Computed values

With r2SCAN, we obtain for Ir3Co5 [C2/c] a B0 of 257 GPa.